Computed values

Within HSE06, HgCdP4 (space group Pc) is found to have a calculated E_g^dir of 2.34 eV.
Ru2HfGe (space group Fm-3m) was studied in HSE06, where its calculated E_g^dir equals 0.59 eV.
Within HSE06, BiNb3O9 (space group Pc) is found to have a calculated E_g^dir of 4.13 eV, a calculated band gap in the presence of spin-orbit coupling of 4.04 eV, a mass per unit volume of 6.23 g/cm^3 and an energy relative to competing phases of 20 meV per atom.
Within HSE06, trisodium phosphate (Na3PO4) (space group I-42m) is found to have a calculated E_g^dir of 5.89 eV.